DFT results

r2SCAN predicts that C1 S3 Ti3 [#11] has a wavelength at the reflectance minimum of 420 nm and a reflectance R(λ_dip) of 31 %. r2SCAN predicts that Rh4 Sb1 Sc3 [#166] has a C_abs/V of a small sphere in water (400–700 nm) of 14 μm²/μm³ and a C_abs/V of a small sphere in water (700–1350 nm) of 6.6 μm²/μm³. r2SCAN gives LaPdPt2 [P4/mmm] a La 5d PDOS per atom integrated over occupied states of 2.2, a mean energy of the filled lanthanum 5d states measured from the Fermi level of -3.26 eV, a La 4f PDOS per atom integrated over occupied states of 0.3, a mean energy of the filled lanthanum 4f states measured from the Fermi level of -2.39 eV, a Pd 4d PDOS per atom integrated over occupied states of 9.3 and a mean energy of the filled palladium 4d states measured from the Fermi level of -2.58 eV. r2SCAN predicts that Bi1 Na1 O8 Te1 W1 [#82] has a principal EFG component Vzz at the Na site of -0.33 ×10²¹ V/m², a ηQ(Na) of 0.00, a magnitude of the Na quadrupole coupling constant of 0.819 MHz, a maximum sodium nuclear quadrupole resonance (NQR) frequency of 0.409 MHz, a principal EFG component Vzz at the Bi site of 0.066 ×10²¹ V/m² and a ηQ(Bi) of 0.00.